compound & space group & case & theory & result \\
\hline
CoIrNbRu & Pmmm, #47 & - & PBEsol & density of states within about 0.2 eV of the Fermi level 0.831 states/eV per atom; mean Fermi velocity 4.123 10⁵ m/s; shear modulus (Hill average) 162.1 GPa; Young's modulus (Hill average) 411.9 GPa; Drude plasma energy (mean over directions) 5.748 eV; resistivity times mean free path, ρλ (mean over directions) 7.240 10⁻¹⁶ Ω m² \\
Cd3Ga2 & P-3m1, #164 & - & HISS+SOC & density of states within about 0.2 eV of the Fermi level 0.246 states/eV per atom; elastic constant C11 50.65 GPa; elastic constant C12 44.45 GPa; elastic constant C13 40.21 GPa; elastic constant C33 51.69 GPa; elastic constant C44 -8.06 GPa \\
GaMoNi & P-62m, #189 & - & PBEsol & density of states within about 0.2 eV of the Fermi level 1.183 states/eV per atom; shear modulus (Hill average) 56.41 GPa; Young's modulus (Hill average) 155.5 GPa; elastic constant C11 281.2 GPa; elastic constant C12 184.5 GPa; elastic constant C13 178.6 GPa \\
CaGa4 & I4/mmm, #139 & - & MS-B86bl & density of states within about 0.2 eV of the Fermi level 0.211 states/eV per atom \\
Rb2NaCaF6 & Fm-3m & at 6 GPa & r2SCAN+D3(BJ) & density of states within about 0.2 eV of the Fermi level 1.843 states/eV per atom \\
CGe2Pb3 & I-4m2, #119 & - & r2SCAN-L & density of states within about 0.2 eV of the Fermi level 0.312 states/eV per atom \\
ScTiCu4ZnAl & P4/mmm & - & PBEsol & density of states within about 0.2 eV of the Fermi level 0.369 states/eV per atom; shear modulus (Hill average) 56.17 GPa; Young's modulus (Hill average) 147.3 GPa; elastic constant C11 236.9 GPa; elastic constant C12 42.43 GPa; elastic constant C13 113.1 GPa \\
AgMg6Zn & I4/mmm, #139 & - & optB88-vdW & density of states within about 0.2 eV of the Fermi level 0.343 states/eV per atom \\
AlInScTi & I4/mmm, #139 & - & WC & density of states within about 0.2 eV of the Fermi level 0.726 states/eV per atom; spin polarisation near the Fermi level -5.22 %; largest spin moment on one atom 0.868 μB \\
CrO2Sb2Se3 & I4/mmm, #139 & - & HISS & density of states within about 0.2 eV of the Fermi level 0.360 states/eV per atom; spin polarisation near the Fermi level 23.55 %; largest spin moment on one atom 3.196 μB \\
HV & Cccm, #66 & in the unit cell of TaH & r2SCAN & density of states within about 0.2 eV of the Fermi level 0.415 states/eV per atom; mean Fermi velocity 3.461 10⁵ m/s; Drude plasma energy (mean over directions) 3.896 eV; resistivity times mean free path, ρλ (mean over directions) 13.45 10⁻¹⁶ Ω m² \\
CaLaAuZn & F-43m & - & PBEsol & density of states within about 0.2 eV of the Fermi level 0.685 states/eV per atom; mean Fermi velocity 4.195 10⁵ m/s; shear modulus (Hill average) 24.79 GPa; Young's modulus (Hill average) 65.18 GPa; elastic constant C11 85.75 GPa; elastic constant C12 45.07 GPa \\
GeNi & Pmmn, #59 & - & PBEsol & density of states within about 0.2 eV of the Fermi level 0.324 states/eV per atom; mean Fermi velocity 5.863 10⁵ m/s \\
Ag2AuZr & I-4m2, #119 & - & optB88-vdW & density of states within about 0.2 eV of the Fermi level 0.684 states/eV per atom; mean Fermi velocity 4.041 10⁵ m/s \\
CaIrRh3Y & R3m, #160 & - & LDA & density of states within about 0.2 eV of the Fermi level 0.861 states/eV per atom \\
Si3Ti2V & Amm2, #38 & pressure: 12 GPa & r2SCAN & density of states within about 0.2 eV of the Fermi level 0.517 states/eV per atom \\